DFT results

Q: What does HSE06 give for La2Ni2O5 (P4_2/m)?
A: The E_f is -2.50 eV atom⁻¹.

Q: What does r2SCAN give for FePtNi4 (P2/m)?
A: The compression modulus is 217 GPa.

Q: What does HSE12 give for a (001)-oriented surface of GeSi3 (Pmmn) (10.9 Å film, hydrogen-capped)?
A: The calculated minimum direct energy gap is 2.064 eV.

Task: estimate the r2SCAN result for Al6SbPAs4 (Cm).
Answer: harmonic mean of the directional hole effective masses 0.282 m₀

Q: What does LDA give for a neutral Nb-on-Sc antisite in ScNb2Si2 (P4/mbm) (30-atom cell) (remark: doubtful)?
A: The density of states within about 0.4 eV of the Fermi energy is 0.442 states/eV per atom.

Q: What does PBEsol give for MgSnS2 (Pmmm)?
A: The density of states within about 0.4 eV of the Fermi energy is 0.067 states/eV per atom.

Task: estimate the PBEsol result for Ga2SbS4 (I4/m).
Answer: density of states within about 0.2 eV of the Fermi energy 0.582 states/eV per atom, isotropic shear modulus μ (Hill approximation) 14.75 GPa, modulus of elasticity (Hill average) 36.90 GPa, elastic stiffness constant C11 54.12 GPa, elastic stiffness constant C12 0.15 GPa and elastic stiffness constant C13 6.60 GPa

Task: estimate the HSE06 result for Cr(Ti) in ramsdellite-type TiO2 (1 in 8).
Answer: calculated largest Eg near the Fermi energy 2.600 eV, calculated E_LUMO − E_HOMO 2.600 eV, net μ_spin per cell 2 μB and largest local magnetic moment (spin contribution) 1.774 μB
Measurements on undoped TiO2 (phase not stated) find a band gap of 3.0 eV (298 K).